Computed values

At the r²SCAN ΔSCF on r²SCAN+rVV10 geometries level, a surface Hf atom (bonded to 6 O, and to F of the adsorbate; 3.3 Å below the adsorbate-free surface's top heavy atom; one of 2 alike) beside intact adsorbed TaF5 on amorphous HfO₂ with 6.7 OH groups/nm² (θ = 0.84 nm⁻²) (remark: its lab check passed, but had no case like this; one small patch, and a learned potential made the glass; its calibration, in a metal, may not carry over; less sure for a transition metal in a compound) shows a core-level Hf 4f7/2 binding energy (from the vacuum level of the adsorbate-free surface, calibrated to one measured line) of 20.78 eV.